Computed values

At the PBEsol on HSE06 geometries level, the arsenic–tin complex (As_Ga–Sn_Ga) in cubic GaAs (charge 0, spin 1/2, about Cs symmetry, nucleus: As with 4 Ga at 2.44 to 2.45 Å, 5.56 Å from the atom with the most spin) (remark: the isotropic part lacks core polarization; in a test radical the isotropic part was over 25% off the all-electron value) shows an isotropic ⁷⁵As hyperfine coupling a of 42.7 MHz and an axial ⁷⁵As hyperfine coupling b (A∥ = a + 2b) of 3.81 MHz.